* LaCuAgIn (F$\bar{4}$3m): DFT (r2SCAN) La 5d PDOS at E$_{F}$ (states/eV/La atom) 0.62, La 4f PDOS at E$_{F}$ (states/eV/La atom) 0.053, Cu 3d PDOS at E$_{F}$ (states/eV/Cu atom) 0.082, Ag 4d PDOS at E$_{F}$ (states/eV/Ag atom) 0.043, In 5s PDOS at E$_{F}$ (states/eV/In atom) 0.012, In 5p PDOS at E$_{F}$ (states/eV/In atom) 0.46
* Sc$_{2}$Zn$_{3}$Sn$_{3}$ (Pmmm): DFT (r2SCAN) second-order elastic constant C$_{11}$ 117 GPa, second-order elastic constant C$_{12}$ 58.7 GPa, second-order elastic constant C$_{13}$ 54.8 GPa, second-order elastic constant C$_{22}$ 110 GPa, second-order elastic constant C$_{23}$ 46.3 GPa, second-order elastic constant C$_{33}$ 127 GPa
* PbCrO4 (Pnma): r²SCAN shifted to the HSE06 gap energy at which direct absorption first reaches 1 per micrometre 3.09 eV, computed absorption onset energy minus bandgap 0.17 eV, energy at which direct absorption first reaches 10 per micrometre 3.37 eV, absorption coefficient at 589 nm from direct transitions 0.00 per μm, ideal solar cell efficiency for a 0.5 μm thick absorber with direct absorption only 3.8 %
* CaPtGe$_{2}$ (Cmcm): DFT (r2SCAN) Pt–Ge nearest-neighbor distance 2.44 Å, Ca–Ge nearest-neighbor distance 3.25 Å
* La$_{4}$Ag$_{3}$Au (P4/mmm): DFT (r2SCAN) La 5d PDOS at E$_{F}$ (states/eV/La atom) 1.05, La 4f PDOS at E$_{F}$ (states/eV/La atom) 0.12, Ag 4d PDOS at E$_{F}$ (states/eV/Ag atom) 0.066, Au 5d PDOS at E$_{F}$ (states/eV/Au atom) 0.081
* ordered TiFe$_{2}$Ge$_{0.25}$Si$_{0.75}$ (R$\bar{3}$m): DFT (r2SCAN) m$_{h}$ (∥ ab) 0.60 m_0, c-axis hole mass m$_{h}$,c 0.62 m_0
* RbCdSb (P6$_{3}$/mmc): r²SCAN+rVV10 m$_{h}$ (∥ ab) 0.22 m_0, c-axis hole mass m$_{h}$,c 3.4 m_0
* Ti$_{6}$Si$_{2}$P (P$\bar{6}$2m): DFT (r2SCAN) (remark: metallic, and in good metals electrons carry most of the heat) electronic thermal conductivity κ$_{e}$ at 300 K estimated using the Wiedemann-Franz law 25 W/(m K), K/G 1.64, longitudinal wave velocity 7.88 km s⁻¹, transverse wave speed c$_{T}$ 4.57 km s⁻¹, mean sound velocity v$_{m}$ 5.07 km s⁻¹, Debye temp. 608 K, κ$_{L}$,min 1.5 W/(m K)
* Ca$_{2}$ZrSi$_{4}$O$_{12}$ (P2$_{1}$/m): DFT (r2SCAN) energy separation ΔE to the next valence band 0.00 eV
* Sc2NiIr3 (R-3m): DFT (r2SCAN) modulus of the nickel nuclear quadrupole coupling e²Qq/h 3.77 MHz, position of the highest-frequency peak in the nickel NQR spectrum 1.89 MHz
* Sr$_{5}$LaIn$_{6}$ (Cmmm): DFT (r2SCAN) unscreened free-electron (Drude) plasma energy 4.21 eV, lowest principal unscreened plasma frequency 4.05 eV, energy of the lowest plasmon mode 10.11 eV, Q$_{LSP}$ (−ε′/ε″) at 633 nm 0.45, solar-weighted absorptance of an optically thick sample 36 %, VLT (10 nm film) 29 %
* Tl$_{2}$PmTbSe$_{4}$ (P2/m): r²SCAN+rVV10 shifted to the HSE06 gap (remark: 4f levels left out) computed absorption onset energy minus bandgap 1.11 eV, energy at which direct absorption first reaches 10 per micrometre 3.48 eV, absorption coefficient at 589 nm from direct transitions 0.016 per μm, ideal solar cell efficiency for a 0.5 μm thick absorber with direct absorption only 5.0 %